Calculations on gaseous ZrCl2(NMe2) (name: dichloro(dimethylamido)zirconium) with binary-encounter-Bethe (BEB) theory on G0W0 levels//ωB97X-D3(BJ) (remark: not checked against measurements) yield a maximum total electron-impact ionization cross section of 20.3 Å² and an electron ionization (EI) cross-section peak energy of 70 eV.
With HSE06 on r2SCAN geometries, we obtain for an O atom (bonded to 1 In and 2 Ga; 3.72 Å from the defect) at interstitial H (charge -1; as a hydroxyl; nearest metals Ga at 2.5 Å, In at 2.7 Å, Ga at 2.8 Å, Ga at 3.0 Å and In at 3.1 Å) in amorphous In-Ga oxide (In:Ga = 1:2) (remark: such values missed their lab check; a learned potential made the glass; metals trap two of the electrons, and in HSE06 such forms are almost never as stable as charge +1) a ¹⁷O C_Q of 5.81 MHz.
Calculations on an O atom (bonded to 3 In; to 4 In without the defect; 1.76 Å from the defect) at an O vacancy (charge +2; the missing O was bonded to 4 In and 1 Zn; nearest metals Zn at 2.3 Å, In at 2.4 Å, In at 2.4 Å, In at 2.5 Å and In at 2.8 Å) in amorphous In-Zn oxide (In:Zn = 2:1) with r²SCAN (remark: such values missed their lab check; a learned potential made the glass; includes a lasting rearrangement of the glass) yield a ¹⁷O C_Q of 3.87 MHz and a η (EFG) of 0.51.
With r²SCAN, we obtain for an O atom (bonded to 2 In, 1 Ga and 1 Zn; 2.73 Å from the defect) at an O vacancy (charge 0; the missing O was bonded to 1 In and 2 Ga; nearest metals In at 1.5 Å, Ga at 1.6 Å, Ga at 2.4 Å, Zn at 2.7 Å and In at 3.4 Å) in amorphous InGaZnO_x (In/Ga/Zn molar ratio 3/1/1) (remark: such values missed their lab check; a learned potential made the glass) a ¹⁷O C_Q of -2.12 MHz and a η (EFG) of 0.76.
Calculations on GaSb (space group F-43m) doped with Se to 1.1×10²¹ cm⁻³ (6.25% substitution of Sb) (periodic array of neutral dopants, at the undoped r2SCAN+rVV10 lattice, no spin-orbit coupling) with HSE06 on r2SCAN geometries (remark: not checked against measurements) yield a shift of the lowest split CBM level upon doping of -0.417 eV, an unfolding weight of the lowest-energy CBM sublevel of 83 %, a ΔE of the second-lowest split CBM level (doped minus undoped) of 0.722 eV and a spectral weight of the second-lowest CBM-derived level of 10 %.
Calculations on a W_In center in InGaZnO4 (indium gallium zinc oxide) (P2/m, no. 10) (Ga and Zn ordered in rows, charge +2, spin 1/2, on the In site with 6 O at a mean 2.19 Å, about Ci symmetry, nucleus: O with 1 W at 2.01 Å, 1 Zn at 2.06 Å and 2 In at 2.22 to 2.24 Å, 2.01 Å from the atom with the most spin, mean of 2 alike) with HSE06 (remark: sensitive to the k-mesh) yield a Fermi contact hyperfine coupling a_iso of ¹⁷O of -3.69 MHz, an anisotropic part b of the ¹⁷O hyperfine interaction (A∥ = a_iso + 2b) of -5.12 MHz, a ¹⁷O NQCC of -0.96 MHz, a quadrupole asymmetry parameter of 0.67, a Voronoi spin population of the atom of 0.042 electrons and a p contribution to the site's PAW-sphere spin magnetisation of 0.011 electrons.
Calculations on a recoiling B atom in BN (hexagonal BN structure, bonded to 3 N, 192-atom cell at 0 K, at r2SCAN+rVV10's lattice, kicked about 3° off [11-20], 33° from pointing at a bonded neighbour, on a line that passes 0.1 Å from the B atom 2.5 Å ahead) with r2SCAN molecular dynamics (remark: not checked against measurements; from the kinematics of one head-on collision with a free atom) yield a minimum hydrogen ion kinetic energy to reach the recoil threshold for any stable defect of 248 eV, a minimum helium ion kinetic energy to reach the recoil threshold for any stable defect of 98.3 eV, a minimum boron ion kinetic energy to reach the recoil threshold for any stable defect of 77.5 eV, a minimum fluorine ion kinetic energy to reach the recoil threshold for any stable defect of 83.8 eV, a minimum argon ion kinetic energy to reach the recoil threshold for any stable defect of 116 eV and a minimum arsenic ion kinetic energy to reach the recoil threshold for any stable defect of 176 eV.
Calculations on a surface N atom (bonded to 2 H and 3 Ti; donating an H bond to Cl; 0.2 Å above the adsorbate-free surface's top heavy atom) beside reacted HCl (split into Cl (with no bond to the surface) and H (on N)) on TiN(111), with a full layer of NH in the places of the next N (coverage 1.08 per nm²) with r2SCAN+rVV10 (remark: an idealized termination; other products may be lower) yield a distance from N to its nearest bonded H neighbour of 1.03 angstrom, a maximum bond distance r_max(N–H) of 1.06 angstrom, a distance from N to its nearest bonded Ti neighbour of 2.13 angstrom, a maximum bond distance r_max(N–Ti) of 2.29 angstrom and a hydrogen-bond distance from the donated H to the Cl acceptor of 2.04 angstrom.